First-principles data

Task: estimate the RPBE//rev-vdW-DF2 result for an adlayer of TiCp on Al-terminated γ-TiAl(110) (periodic surface cell of 1.83 square nanometres) (remark: not checked against measurements).
Answer: E_f per adsorbate at 2.7 nm⁻² (average, referenced to Ti(s), CH4(g) and H2(g)) 5.16 eV

Q: What does r²SCAN give for Zr substituting for Ru at the unstable stacking fault for [001] slip on the (110) plane of RuAl (Pm-3m) (remark: this method probably overstates the magnetism)?
A: The Bader charge on Zr at the site closest to the fault plane is 1.38 e, the nearest-neighbour distance of Zr at the site closest to the fault plane is 2.619 Å, the Q_Bader(Zr), far from the fault is 1.33 e and the shortest bond length of Zr in the bulk-like region away from the fault is 2.791 Å.

Task: estimate the HSE06 ΔSCF result for a Si atom (bonded to 1 O at 1.61 Å, 1 H at 1.67 Å and 2 Si at 2.36 to 2.46 Å; bonded to the added H; 0.1 Å into the Si from the interface) at interstitial H (charge +1; 0.2 Å into the Si from the interface) in a stack of SiO2 on Si(001) (model 2) (remark: atoms' shifts narrowly missed their lab check; one small model of the interface; includes a wider rearrangement of the stack; atoms move off their sites; the frozen core made Si's shifts 12% too large in test molecules).
Answer: Si 2p XPS chemical shift from the mean binding energy inside the defect-free silicon 2.64 eV

Task: estimate the HISS result for Pt_Ga in zinc-blende GaAs (net spin moment: 1 μB for charge 0, 0 μB for charge -1) (remark: the spin is unsure; a lower electronic state was found; such values missed their lab check).
Answer: free-to-bound emission linewidth at 0 K (electron capture in charge state 0) 0.10 eV and PL band width W(0 K) for hole capture by the -1 state 0.12 eV